Simulation summary

[DD-PBE0 on HSE06 geometries] monoclinic HfO2 (P21/c), N on O's site next to N on O's site, charge +2, spin 1, on the O site with 3 Hf at a mean 2.08 Å and the O site with 3 Hf at a mean 2.08 Å, about C1 symmetry, nucleus: Hf with 6 O at 2.03 to 2.27 Å and 1 N at 2.33 Å, 3.11 Å from the atom with the most spin, mean of 2 alike (remark: the isotropic part lacks core polarization): Hf-177 isotropic HFCC = 34.0 MHz, ¹⁷⁷Hf anisotropic hyperfine parameter b (A∥ = a + 2b) = 3.20 MHz